Computed values

A neutral Zn vacancy defect in La5Ru2Zn [Fmmm] (32-atom cell, chemical potentials of the pure elements) was studied in DFT (PBEsol) (remark: doubtful: it relaxed to a cell whose proportions differ from the given one's by over 8%), where its defect formation enthalpy ΔHf equals 1.01 eV. Within optPBE-vdW, a neutral Cd vacancy in CuCdAlS3 [Cm] (36-atom cell, from the pure elements) (remark: doubtful: it includes the strain energy of another functional's geometry) is found to have a defect formation enthalpy ΔHf of 1.46 eV. Within r2SCAN meta-GGA, Cd substituting for Au (site 3 of 4) in Au4In3Sb3 [P3m1] (8.33% Cd) is found to have a lattice parameter a of 4.601 Å, a c lattice constant of 13.35 Å, a ⟨d⟩ from the doped site to its 8 NNs of 2.966 Å and a change in average atomic volume of 1.143 %. PtIBrCl [C2] was studied in B1WC (remark: doubtful: it includes the strain energy of another functional's geometry), where its mixing energy relative to PtI2Br and PtBrCl2 in the C2/c structure equals 0.199 meV/atom.